Calculations on a 2D form of BiSb3Se2Te4 (Pm) (thickness of 2 layers) with PBE+D3 (remark: doubtful) yield an ionization potential of 4.55 eV.
Calculations on the ZrO2 (100) surface (Pca2_1) (8.0 Å thick layer) with GGA-PBE yield an ionization potential of 7.12 eV.
Calculations on the rock-salt NaCl (001) surface (Fm-3m) (14.0 Å thick layer) with r²SCAN yield an ionization potential of 7.05 eV. Experimentally, NaCl (Fm-3m) has an ionisation energy of 9 eV.
With PBE+D2, we obtain for a (110) thin film of InAs (thickness ≈ 13 Å, Sb substituted for the outermost As) an ionization potential of 4.52 eV.
Calculations on the AlGa2As3 (11-20) surface (P3m1) (8.1 Å thick layer) with GGA-PBE yield an ionization potential of 5.11 eV.
With HSE06@PBE, we obtain for a 2D form of GaTeCl (Pnnm) (1 ML) an ionization potential of 7.01 eV.
Calculations on a 2D form of LaOI (P4/nmm) (1 ML) with r²SCAN+rVV10 yield an ionization potential of 6.89 eV.
With GGA-PBE, we obtain for the (001) surface of scheelite-type SrMoO4 (I41/a) (12.2 Å film) an ionization potential of 7.17 eV.
With r²SCAN, we obtain for the ordered InP0.5As0.5 (11-20) surface (R3m) (10.6 Å thick layer) an ionization potential of 5.24 eV.
With GGA-PBEsol, we obtain for the (010) surface of SiO2 (Pna21) (7.0 Å film) an ionization potential of 7.98 eV. In experiments on SiO2 (amorphous), the ionisation energy is 9.4 eV.
With GGA-PBE, we obtain for the LaLi3CSe (11-20) surface (P3m1) (8.1 Å thick layer) an ionization potential of 3.22 eV.
Calculations on a 2D form of InTe (P-6m2) (1 ML) with LDA yield an ionization potential of 5.61 eV.
With HSE03, we obtain for the AlGa2P2Sb (11-20) surface (P3m1) (4.1 Å thick layer) an ionization potential of 5.75 eV.
With LDA+U, we obtain for the ordered Zr0.5Ti0.5O2 (100) surface (I-4m2) (5.8 Å thick layer) an ionization potential of 6.75 eV.
Calculations on the (11-20) surface of In2CS (P3m1) (7.6 Å film) with rVV10 yield an ionization potential of 5.10 eV.
Calculations on the Na6SbBi (11-20) surface (P-6m2) (10.9 Å thick layer) with GGA-PBE yield an ionization potential of 3.41 eV.
With BLYP+D3(BJ), we obtain for the (100) surface of Zn2CdO3 (Cmc21) (15.4 Å film) an ionization potential of 5.86 eV.
With HSEsol, we obtain for a 2D form of ScSbSe2Te (R3m) (1 ML) (remark: doubtful) an ionization potential of 6.38 eV.
With GGA-PBE, we obtain for the BiNaF4 (11-20) surface (R-3m) (4.1 Å thick layer) an ionization potential of 6.87 eV.
With GGA-PBE, we obtain for the (100) surface of LiCuS2 (Pnnm) (5.8 Å film) an ionization potential of 6.48 eV.
With LDA, we obtain for a 2D form of ordered W0.5Mo0.5O3 (Pm) (thickness of 2 layers) (remark: doubtful) an ionization potential of 9.07 eV.
With revTPSS, we obtain for a sheet of GeSb2Te4 (R3m) (1 layer) (remark: doubtful) an ionization potential of 5.10 eV.
Calculations on the (11-20) surface of InAlSb2 (R3m) (9.1 Å film) with revTPSS yield an ionization potential of 4.80 eV.
Calculations on the ZnGeN2 (11-20) surface (R3m) (4.8 Å thick layer) with BLYP yield an ionization potential of 5.29 eV.